crystal, theory, volume per atom [A^3/atom]
quaternary Heusler MnCoNiSn, r²SCAN+rVV10, 13.6